Calculated properties

When C7H7ClN4 in P21/c, monoclinic is calculated with r²SCAN+rVV10 shifted to the HSE06 gap, the refractive index at 589 nm (at 5° from c) is 1.59, the refractive index at 589 nm (along b) is 1.74 and the refractive index at 589 nm (nearly perpendicular to the bc plane) is 1.83.

We ran DFT-r2SCAN on BaSrCuSi3 in Fmmm and found that its field gradient Vzz (Ba) is 7.06 ×10²¹ V/m², its field gradient's asymmetry (Ba) is 0.81, its quadrupole coupling size (Ba) is 40.3 MHz, its highest NQR line (Ba) is 22.3 MHz, its field gradient Vzz (Sr) is -1.80 ×10²¹ V/m² and its field gradient's asymmetry (Sr) is 0.25.

When VTe2 in C2/m is calculated with r²SCAN+rVV10, the sizes of spin moments (with spin-orbit coupling, V) is 1.57 μB and the net spin moment (with spin-orbit coupling) is 1.33 μB per formula unit.

We ran r²SCAN shifted to the HSE06 gap on Ca2PbNpO6 in R3, rhombohedral and found that its refractive index at long wavelengths is 2.17, its electronic permittivity is 4.73, its refractive index at 589 nm is 2.28, its birefringence at long wavelengths is 0.014, its birefringence at 589 nm is 0.007 and its Abbe number is 12.

We ran DFT-r2SCAN on LiTlZnF4 in P21/m and found that its energy above hull is 110 meV/atom, its cohesive energy is 3.71 eV/atom, its density is 5.70 g/cm³ and its formation energy with spin-orbit coupling is -2.445 eV/atom.

We ran DFT-r2SCAN on K4Cd2PbSn in Amm2, orthorhombic and found that its hole mass (along b) is 0.40 m_e, its hole mass (along a) is 0.81 m_e and its hole mass (along c) is 2.2 m_e.

We ran r²SCAN+rVV10 shifted to the HSE06 gap on C10H14N2O8P2Zn2 in P21/c and found that its onset of direct absorption at 1 per μm is 4.21 eV, its calculated onset above band gap is 0.01 eV, its onset of direct absorption at 10 per μm is 4.60 eV, its direct absorption at 589 nm is 0.00 per μm and its efficiency of an ideal solar cell 0.5 μm thick by direct absorption is 0.0 %.

We ran DFT-r2SCAN on VCuZn2 in P4/mmm and found that its plasma frequency is 5.24 eV, its rms Fermi velocity is 6.62 ×10⁵ m/s, its resistivity times mean free path is 12.6 ×10⁻¹⁶ Ω m², its lowest plasma frequency is 4.08 eV, its highest plasma frequency is 5.74 eV and its resistivity times mean free path along best axis is 10.7 ×10⁻¹⁶ Ω m².